Calculated properties

the gas-phase dissociation Zr(GeH3)Cl3⁻ → ZrCl3 + GeH3⁻ / ωB97M-V//ωB97X-D3(BJ) (remark: not checked against measurements) / dissociation energy at 0 K 2.56 eV
the gas-phase dissociation P(SiH3)⁺ (rearranged) → P + SiH3⁺ / ωB97M-V//ωB97X-D3(BJ) (remark: not checked against measurements) / dissociation energy at 0 K 2.80 eV
the gas-phase dissociation GeH3Cl⁻ → GeH3⁻ + Cl / ωB97M-V//ωB97X-D3(BJ) (remark: not checked against measurements) / dissociation energy at 0 K 2.63 eV
gas-phase dissociation Hf(OMe)4(OH2)⁺ → Hf(OMe)4 + H2O⁺ / ωB97M-V//ωB97X-D3(BJ) (remark: not checked against measurements) / dissociation energy at 0 K 4.50 eV
gas-phase dissociation AlMeI⁻ → AlI⁻ + CH3 / ωB97M-V//ωB97X-D3(BJ) (remark: not checked against measurements) / dissociation energy at 0 K 2.92 eV
gas-phase dissociation V(NEtMe)2⁺ → V(NEtMe) + NEtMe⁺ (rearranged) / ωB97M-V//ωB97X-D3(BJ) (remark: not checked against measurements) / dissociation energy at 0 K 2.70 eV
gas-phase elimination of an atomic hydrogen anion from IrH(CO)4⁻ to leave Ir(CO)4 / ωB97M-V//ωB97X-D3(BJ) (remark: not checked against measurements) / dissociation energy at 0 K 2.92 eV
dissociation of gaseous GeCl3(NC4H8)⁻ into GeCl3⁻ and NC4H8, ligand: pyrrolidino / ωB97M-V//ωB97X-D3(BJ) (remark: not checked against measurements) / dissociation energy at 0 K 0.57 eV